First-principles data

* NbNa2SbO6 (space group R3): MACE-MPA-0 (machine-learned potential) bulk modulus 69 GPa
* GaAl3As2Sb2 (space group Pmm2): PET-MAD-S 1.6 (machine-learned potential) bulk modulus 58 GPa
* Li8H6O6BrCl (space group Pm): SevenNet-0 (machine-learned potential) bulk modulus 18 GPa
* In3Se2S (space group Cm): PET-OMat-S+D3(BJ) (machine-learned potential) bulk modulus 28 GPa
* Ga2In5N7 (space group R3m): GFN1-xTB (tight binding) bulk modulus 82 GPa
* Sc2ZnS4 (space group Fd-3m): DFT (PBEsol) bulk modulus 83 GPa
* WHfO5 (space group Pmc21): DFT (PBEsol) bulk modulus 19 GPa
* Al2Cd (space group Immm): RPBE (remark: doubtful: it relaxed to a cell whose proportions differ from the given one's by over 8%) bulk modulus 55 GPa
* BiSnSbTe4 (space group R3m): DFT-LDA bulk modulus 43 GPa
* CrLiPBr (space group P3m1): DFT (PBEsol) bulk modulus 54 GPa
* SnZn2SiO6 (space group R3): SevenNet-l3i5+D3(BJ) (machine-learned potential) bulk modulus 157 GPa
* Al12Mo2WTi (space group P-1): EAM (force field) bulk modulus 63 GPa
* Ga2AlIn3N6 (space group P31m): PET-OMat-S (machine-learned potential) bulk modulus 139 GPa
* AgCuBr2 (space group P-4m2): r2SCAN+D4 bulk modulus 41 GPa
* fcc Ca (space group Fm-3m): DFT (PBE) (remark: doubtful: differences from other cells or methods may come from unequal k-meshes, smearings or other settings) bulk modulus 18 GPa; vs observed: bulk modulus = 17.2 GPa
* ZrNb2 (space group Fmmm): ADP (force field) (remark: doubtful: it relaxed to a cell whose proportions differ from the given one's by over 8%) bulk modulus 139 GPa